First-principles data

Calculations on a neutral Cu interstitial in Cd3Zn5S5Se3 in Cm (32-atom cell, from the pure elements) with PBEsol yield a formation energy of 2.32 eV. With PBEsol, we obtain for a neutral O-site vacancy (V<sub>O</sub>) in Ba1 H1 Li1 O1 in P4/nmm (cell size N<sub>atoms</sub> = 32) (remark: doubtful) a net spin moment of the cell of 0.148 μB and a largest spin moment on one atom of 0.007 μB. With r2SCAN, we obtain for a Ba atom occupying a Sr lattice site (Ba<sub>Sr</sub>) in intermetallic Sr<sub>2</sub>Pt<sub>3</sub>Sn in R-3m (substituted fraction x = 1/8) a lattice constant a of 5.817 Å, a lattice constant c of 13.29 Å, a mean distance from the doped site to its 16 nearest neighbours of 3.401 Å and a change in volume per atom of 1.012 %. Calculations on a Sc atom occupying a Ca lattice site (Sc<sub>Ca</sub>) (18-fold site) in intermetallic Ca<sub>3</sub>Au<sub>9</sub>Sn<sub>2</sub> in C2/m (substituted fraction x = 1/6) with r2SCAN yield a density of states within about 0.4 eV of the Fermi level of 0.374 states/eV per atom. With HSE06, we obtain for Se substituting for Ge in MgGeP2 in I-42d (25% Se) a lattice constant a of 5.780 Å, a lattice constant c of 10.86 Å, a mean distance from the doped site to its 4 nearest neighbours of 2.502 Å and a change in volume per atom of 2.949 %. With r2SCAN, we obtain for a neutral Sr vacancy in Sr3PtGa3Ge2 in P31m (27-atom cell) a mean outward shift of the defect site's first shell of neighbours of -0.196 Å and a largest shift of a host atom of 1.049 Å. Calculations on Mg3SnSSe3 in Cm with HSE06 yield a calculated band gap of 1.40 eV. With HSE06, we obtain for the (001) surface of intermetallic HfPd<sub>8</sub>Al<sub>2</sub> in Immm (6.1 Å thick) a calculated band gap of 0.00 eV. Calculations on the (110) surface of fluorite-type PtSn<sub>2</sub> (9.1 Å thick) with HSE06 yield a work function of 4.47 eV. With vdW-DF3-opt2, we obtain for the (110) surface of lanthanum platinum germanide (LaPt<sub>2</sub>Ge) in Pnma (7.7 Å thick) a density of states within about 0.2 eV of the Fermi level of 0.495 states/eV per atom. Calculations on the (100) surface of tantalum niobium carbide (TaNb<sub>2</sub>C<sub>3</sub>) in P4/nmm (4.7 Å thick) with r2SCAN yield a density of states within about 0.2 eV of the Fermi level of 0.574 states/eV per atom. Calculations on HfCu2 in P6/mmm with r2SCAN yield a volume of 14.8 Å³/atom. With HISS+SOC, we obtain for the (101) surface of Cl4 Cs2 I2 Te1 in I4/mmm (12.5 Å thick) an electron affinity of 3.55 eV. With r2SCAN, we obtain for a P atom occupying a Se lattice site (P<sub>Se</sub>) in Th3P4-type La<sub>3</sub>Se<sub>4</sub> (P doping level: 6.25%) a lattice constant a of 9.100 Å, a mean distance from the doped site to its 9 nearest neighbours of 3.188 Å and a change in volume per atom of -0.153 %. Calculations on Zn substituting for Si (4-fold site) in IrNiSi4 in R-3m (1 in 16) with r2SCAN+SOC yield a density of states within about 0.4 eV of the Fermi level of 0.247 states/eV per atom. Calculations on a sheet of LiScI4 in C2/m (2 layers) with r2SCAN+D3(BJ) (remark: doubtful) yield an electron effective mass of 0.84 m_e.